migration of C interstitials along the (011) twin boundary in TiSi2 with the C54 structure, taking a as the shortest and c as the longest cell axis by r2SCAN (remark: not checked against measurements) -> migration energy along [100] 1.03 eV, migration energy along [01-1] 0.97 eV, lowest-direction migration energy relative to bulk -0.01 eV, migration barrier in the easiest direction minus the bulk's, plus the segregation energy -0.14 eV